DFT results

gas-phase reaction SnH3(NHMe) → SnH4 + HN=CH2 by r²SCAN-D4//PBE0-D3(BJ) (remark: not checked against measurements) -> ΔH‡ (298 K), one step 252.2 kJ/mol
bcc W Σ3 (111)[11̄0] symmetric tilt GB with Co at the boundary, at interstitial sites, 2.87 atoms nm⁻² of solute by PBEsol with spin–orbit coupling + Landauer transport (remark: the same calculation in r2SCAN missed its lab check on pure metals' clean boundaries; may not be converged) -> segregation-induced change in GB specific resistance -0.27 fΩ m², area-specific resistance 1.17 fΩ m², electron reflection coefficient R (mean) 48.2 %, area-normalised Landauer conductance, G/A 0.4107 ×10¹⁵ S/m²
substrate-free HfO₂ film 5 cation layers thick, cut parallel to the (110) plane of the monoclinic P21/c crystal, clean slab by r²SCAN on r²SCAN+rVV10 geometries (remark: not checked against measurements) -> surface formation energy (mean of both faces) 1.9 J/m², energy measured from that of the bulk P21/c monoclinic structure 885.9 meV per cation, vacuum-level difference ΔE_vac between the two sides (absolute value) 0.04 eV
amorphous In-Ga-Zn oxide (In:Ga:Zn = 1:2:1), In atom (bonded to 5 O; to 6 O without the defect; 2.53 Å from the defect) at an O vacancy (charge 0; the missing O was bonded to 3 In and 1 Ga; nearest metals In at 1.3 Å, Ga at 2.0 Å, In at 2.4 Å, In at 2.5 Å and Zn at 3.1 Å) by HSE06 on r²SCAN geometries (remark: such values missed their lab check, which had only other elements; a learned potential made the glass) -> ¹¹⁵In quadrupolar coupling constant C_Q 182 MHz
gaseous XeF4⁻, doublet, anion of: xenon tetrafluoride by ωB97X-D3(BJ) -> Hirshfeld atomic charge of Xe 0.67 e, lowest net atomic charge on F from Hirshfeld population analysis -0.52 e, maximum F partial atomic charge (Hirshfeld) -0.31 e, net Hirshfeld spin population at the Xe site 0.41, lowest integrated spin density on a single F atom (Hirshfeld partitioning) 0.02, maximum Hirshfeld spin population ρ_s(F) 0.28
rhodium [Fm3̄m], free-standing 1.21 nm thick (110) film, 9-atomic-layer slab, ordered O adsorption on the top side at a coverage of 9.8 × 10¹⁴ atoms/cm² by DFT (r2SCAN) (remark: magnetic here, unlike the bulk, perhaps spuriously) -> perpendicular offset Δz of O above the highest-lying atom of the film 1.34 Å, minimum distance between adsorbed O and its nearest Rh neighbor 1.90 Å
anatase (titanium dioxide), diffusion of interstitial Co, path: the lowest for long-range travel, charge +3 by hybrid DFT (HSE06) (remark: a rival form or path lies close; the supercell may bias an open shell's anisotropy; not checked against measurements) -> strain derivative of the migration barrier for biaxial strain in the (001) plane (tensile positive) -13 meV/%, lower limit over orientations of the slope of hopping barrier versus tensile strain, uniaxial loading along [100] -46 meV/%, upper limit over orientations of the slope of hopping barrier versus tensile strain, uniaxial loading along [100] 36 meV/%
In interstitial in a-Al₂O₃, q = +1, midgap Fermi level, mean over the most stable site in each supercell by r²SCAN+rVV10 on r²SCAN geometries (remark: not checked against measurements; a learned potential made the glass) -> solution energy with respect to elemental bulk In 1.11 eV, solution energy with a gas-phase In atom as reference -1.54 eV
gaseous CN⁺, triplet, cation of: cyano radical by ωB97X-D3(BJ) -> C–N distance 1.228 Å
iridium monosilicide [Pnma], Ir vacancy (V_{Ir}) by RPBE (remark: the same calculation in r2SCAN missed its lab check on diffusion in compounds; the perfect crystal would probably distort at 0 K; a lower path may exist; the crystal distorts easily, so it may depend on the cell) -> E_m (∥ a) 2.58 eV, migration barrier along b 2.63 eV, c-axis migration barrier 2.74 eV
amorphous In-Ga-Zn oxide (In:Ga:Zn = 1:3:2), O atom (bonded to 3 Ga at 1.86 to 1.89 Å) (the higher in coupling of 2 such), defect-free, quenched sample 4 by HSE06 on r²SCAN geometries (remark: such values missed their lab check; a learned potential made the glass) -> oxygen-17 quadrupolar coupling C_Q 6.43 MHz
amorphous SiO2, one He atom by rev-vdW-DF2 on r²SCAN+rVV10 geometries (remark: not checked against measurements; a learned potential made the glass) -> E(host + gas) − E(host) − E(free gas) at the most stable site (median of 5 cells) -0.05 eV
self-trapped holes (peroxide, charge state +2) in amorphous In-Ga-O (In:Ga = 3:1), no more than a few Å from an O site at the VB top that originally had one Ga–O bond of 1.90 Å and In–O bonds of 2.13 and 2.18 Å, Fermi level at E_c, defect-free film taken as zero by hybrid DFT (HSE06) (remark: a learned potential made the glass; not checked against measurements, and a related check on crystals missed; one site in one model; includes a lasting rearrangement of the glass) -> defect formation energy, q = +2 2.24 eV
the aqueous cleavage of the Si-O bond of Si(OH)2F-OSiH3 (a cluster model of SiO2) by water (helped by NH3), 3 further explicit waters, etchant at 1 mol/L, associative path by ωB97M-V/C-PCM//B3LYP-D4 (remark: this method missed its lab check) -> ΔG_RC relative to isolated reactants (T = 25 °C) 15.0 kJ/mol, activation free energy ΔG‡ from the isolated reactants to TS1 at 25 °C (H transfer with formation of the Si-O bond) 42.3 kJ/mol, G(adduct intermediate) − G(separated reactants) at 25 °C 9.0 kJ/mol, ΔG of TS2 vs. separated reactants (Si–O cleavage, 25 °C) 51.6 kJ/mol, ΔG of the product complex vs. separated reactants (25 °C) 20.5 kJ/mol
cleavage of hydrogen from surface-bound NbH₃, with NbH₂ and H both staying adsorbed, on NbSi₂(101̄2) terminated by silicon by r²SCAN+rVV10//rev-vdW-DF2 (remark: the same calculation in rev-vdW-DF2 missed its lab check; the surface itself rearranges; no saddle, and the path may rise further) -> energy barrier of the proposed pathway from the adsorbed reactant 0.10 eV
xenon–gold neutral-atom pair in isolation, lowest-lying state found, measured from the free-atom dissociation limit by scalar-relativistic LDA (remark: not checked against measurements) -> interatomic potential energy U(r) at r = 2.6 Å -0.400 eV, interatomic potential energy U(r) at r = 2.8 Å -0.448 eV